Simulation summary

Cl<sub>9</sub>TeW (P-1, triclinic) | r2SCAN+U+rVV10 | net magnetization: 0.040 T
FePd<sub>7</sub> (I4/mmm, tetragonal) | r2SCAN | net magnetization: 0.57 T | Fermi-level spin polarization: -59 %
Na2SrNpF8 (I-4m2) | r2SCAN+U | net magnetization: 0.20 T
Y4ZnN3 (P63/mmc) | r2SCAN | net magnetization: 0.056 T | Fermi-level spin polarization: -28 %
CrPd<sub>8</sub>V<sub>2</sub> (C2/m, monoclinic) | r2SCAN | net magnetization: 0.012 T | Fermi-level spin polarization: -22 %
CoGeZr<sub>4</sub> (P4/mcc, tetragonal) | r2SCAN | net magnetization: 0.005 T | Fermi-level spin polarization: -4 %
K<sub>4</sub>MnS<sub>8</sub>Y<sub>3</sub> (R-3m, rhombohedral) | r2SCAN+rVV10 | net magnetization: 0.12 T | Fermi-level spin polarization: 100 %
Tl3Cu2MgF9 (P4/mmm) | r2SCAN | net magnetization: 0.11 T | Fermi-level spin polarization: -100 %
Rb<sub>2</sub>SrTe<sub>4</sub>U (P2/m, monoclinic) | r2SCAN+rVV10 | net magnetization: 0.074 T
NiPt (Cm) | r2SCAN | net magnetization: 0.54 T | Fermi-level spin polarization: -58 %; vs measured: NiPt (disordered, Fm-3m): saturation moment per atom 0.25 μB (disordered, vibrating sample magnetometer)
B<sub>2</sub>O<sub>6</sub>PbPu (R-3, rhombohedral) | r2SCAN | net magnetization: 0.35 T
CaClEuN (R3m, rhombohedral) | r2SCAN | net magnetization: 1.02 T